DFT results

We ran r²SCAN+rVV10//rev-vdW-DF2 on HfCp(NH)Cl adsorbed on Hf/N-terminated HfN(100) (remark: the same calculation in rev-vdW-DF2 missed its lab check) and found that its formation energy relative to Hf(s), CH$_{4}$(g), HCl(g), NH$_{3}$(g) and H$_{2}$(g) is 0.36 eV.
We ran DFT-HSE06 on H interstitial near the SiO$_{2}$–Ge(001) interface (2.4 Å into the amorphous SiO2 from interface 2, bonded to 1 O at charge +1, bonded to 1 H at charge -1, Fermi level at the VBM of Ge, against H2 molecules) (remark: one site in one model; its depth differs with its charge; not checked against measurements) and found that its defect formation energy E$_{f}$ for q = +1 is -0.13 eV.
When W(CH3) adsorbed on Si-terminated tetragonal WSi2(112) precovered with 14.5 Si per nm² (1.24 nm² cell) is calculated with optB88-vdW//rev-vdW-DF2 (remark: the same calculation in rev-vdW-DF2 missed its lab check on clean surfaces; the surface itself rearranges; the search may have missed a lower arrangement of the layer), the formation energy (reference species: W(s), CH$_{4}$(g), H$_{2}$(g)) is 0.96 eV and the change in E$_{ads}$ with respect to the pristine surface (positive = less strongly bound) is 0.01 eV.
When SiH2I adsorbed on Ru/Si-terminated CsCl-type RuSi(110) precovered with 5.1 I per nm² (0.97 nm² cell) is calculated with RPBE//rev-vdW-DF2 (remark: the same calculation in rev-vdW-DF2 missed its lab check on clean surfaces), the energy of formation from SiH$_{4}$(g), HI(g) and H$_{2}$(g) is -0.23 eV and the change in E$_{ads}$ with respect to the pristine surface (positive = less strongly bound) is 1.19 eV.
We ran HISS on the O_N centre near the interface of Al$_{2}$O$_{3}$-capped GaN(0001) (3.5 Å into the GaN from interface 2, the N face, (000-1), of GaN against Al2O3, at a site bonded to 4 Ga, Fermi level at the VBM of GaN, against O2 molecules and N2 molecules) (remark: one site in one model; not checked against measurements) and found that its defect formation energy E$_{f}$ for q = +1 is -4.65 eV.
We ran DFT-r2SCAN on an N vacancy near the interface of HfO2 on GaN(0001) (6.2 Å into the GaN from interface 2, the N face, (000-1), of GaN against HfO2, at a site bonded to 4 Ga, Fermi level at the VBM of GaN, against N2 molecules) (remark: one site in one model; not checked against measurements) and found that its defect formation energy E$_{f}$ for q = +3 is 1.75 eV, its defect formation energy E$_{f}$ for q = +2 is 1.82 eV, its defect formation energy E$_{f}$ for q = +1 is 1.81 eV, its defect formation energy E$_{f}$ for q = 0 is 4.23 eV and its defect formation energy E$_{f}$ for q = -1 is 6.74 eV.
When the Ta(CO)$_{2}$ adsorbate on an ε-TaN(10-11) slab with N termination is calculated with r²SCAN+rVV10//rev-vdW-DF2 (remark: the same calculation in rev-vdW-DF2 missed its lab check), the ΔE$_{f}$ [Ta(s), CH$_{4}$(g), H$_{2}$O(g), H$_{2}$(g) reference] is 1.48 eV.
We ran DFT-r2SCAN on interstitial O near the interface of amorphous HfO2 on amorphous InGa3Zn2O8 (0.7 Å into the amorphous HfO2 from interface 1, bonded to 2 O at charge +2, bonded to 2 Hf + 2 Zn at charge -2, Fermi level at the VBM of amorphous InGa3Zn2O8, against O2 molecules) (remark: one site in one model; includes a wider rearrangement of the stack; not converged with the cell's size; not checked against measurements) and found that its defect formation energy E$_{f}$ for q = 0 is 0.72 eV.
We ran RPBE//rev-vdW-DF2 on atomic H on B-precovered Ru(10-15) (11.8 B/nm²) (1.35 nm² cell) (remark: the same calculation in rev-vdW-DF2 missed its lab check on clean surfaces) and found that its E$_{form}$ (ref. H$_{2}$(g)) is -0.45 eV and its change in E$_{ads}$ with respect to the pristine surface (positive = less strongly bound) is 0.08 eV.
When interstitial O near the interface of monoclinic ZrO2(001) on amorphous SiO2 (2.4 Å into the monoclinic ZrO2 from interface 1, bonded to 1 O at charge +2, bonded to 1 Si + 1 Zr at charge -2, Fermi level at the VBM of monoclinic ZrO2, against O2 molecules) is calculated with DFT-r2SCAN (remark: one site in one model; the defect moves or rebonds away from this site; not checked against measurements), the defect formation energy E$_{f}$ for q = +1 is 0.31 eV, the defect formation energy E$_{f}$ for q = 0 is 0.75 eV, the defect formation energy E$_{f}$ for q = -1 is 2.35 eV and the defect formation energy E$_{f}$ for q = -2 is 3.69 eV.
When H interstitial near the SiO$_{2}$–Si(110) interface (3.0 Å into the amorphous SiO2 from interface 2, bonded to 1 O at charge +1, bonded to 1 Si at charge -1, Fermi level at the VBM of Si, against H2 molecules) is calculated with HISS (remark: one site in one model; its depth differs with its charge; not checked against measurements), the defect formation energy E$_{f}$ for q = -1 is 3.33 eV.
When a vacancy on the C site near the interface of SiO$_{2}$ on the polar faces of 4H-polytype SiC, model 3 (0.7 Å into the 4H-SiC from interface 2, the C face, (000-1), of 4H-SiC against SiO2, at a site bonded to 4 Si, Fermi level at the VBM of 4H-SiC, against graphite) is calculated with HISS (remark: one site in one model; the defect moves or rebonds away from this site; includes a wider rearrangement of the stack; not checked against measurements), the defect formation energy E$_{f}$ for q = 0 is 2.35 eV.
When Ir(CH$_{2}$CHCHCH$_{2}$) on Ir(100) is calculated with optB88-vdW//rev-vdW-DF2 (remark: the same calculation in rev-vdW-DF2 missed its lab check), the formation energy (reference species: Ir(s), CH$_{4}$(g), H$_{2}$(g)) is 2.57 eV.
When Ti(N(CH3)2)2Cl adsorbed on Al-terminated Al3Ti(110) precovered with 8.6 C per nm² (1.4 nm² cell) is calculated with r²SCAN+rVV10//rev-vdW-DF2 (remark: the same calculation in rev-vdW-DF2 missed its lab check on clean surfaces; the surface itself rearranges; the layer rearranges into a higher form than its reference, and a lower one may exist; an adsorbed state may be short-lived; the layer has a lower arrangement that the search missed; may include a further rebuilding of the surface), the formation energy relative to Ti(s), CH$_{4}$(g), NH$_{3}$(g), HCl(g) and H$_{2}$(g) is -2.33 eV and the change in E$_{ads}$ with respect to the pristine surface (positive = less strongly bound) is -1.97 eV.
We ran RPBE//rev-vdW-DF2 on cyclo[CCHCHCHCH] adsorbed on Al-terminated RuAl(100) precovered with 3.7 I per nm² (1.07 nm² cell) (remark: the same calculation in rev-vdW-DF2 missed its lab check on clean surfaces) and found that its formation energy with CH$_{4}$(g) and H$_{2}$(g) as reference states is 7.36 eV and its change in E$_{ads}$ with respect to the pristine surface (positive = less strongly bound) is 0.78 eV.
When atomic H adsorbed on Si-terminated NiSi2(111) precovered with 8.7 Cl per nm² (1.15 nm² cell) is calculated with optB88-vdW//rev-vdW-DF2 (remark: the same calculation in rev-vdW-DF2 missed its lab check on clean surfaces; the surface itself rearranges), the E$_{form}$ (ref. H$_{2}$(g)) is -0.06 eV and the change in E$_{ads}$ with respect to the pristine surface (positive = less strongly bound) is 0.24 eV.